First-principles data

When the (010) facet of Nb2Te3 [No. 12] (7.3 Å thin film) is calculated with DFT-HSE06, the work function φ is 4.68 eV.

When the (110) facet of AgPd2Hf [No. 123] (9.6 Å thin film) is calculated with HSE12s, the calculated electronic band gap is 0.00 eV.

When Pd4YP2 [No. 12] is calculated with DFT-r2SCAN, the a is 4.114 Å, the unit cell dimension b is 13.10 Å and the lattice constant c is 4.150 Å.

When the (110) facet of GaCoIrSc [No. 216] (6.4 Å thin film) is calculated with BEEF-vdW, the calculated electronic band gap is 0.00 eV.

We ran r2SCAN+rVV10 on the (010) surface of HfTiNi2 [P21/m] (7.9 Å film) and found that its surface energy is 2.55 J/m².

We ran DFT-r2SCAN on the (110) facet of Al2SiSe [No. 122] (10.1 Å thin film) and found that its electron affinity (EA) is 4.50 eV.

When the Pb_{In} defect in InTiHf2C [No. 10] (1-in-6 replacement) is calculated with MS1, the N(E) within ~0.4 eV of E_F is 0.620 states/eV per atom.

When a sheet of CrSeBr [Pmmn] (1 layer) is calculated with DFT (LDA), the total magnetic moment per atom is 1.00 μB/atom.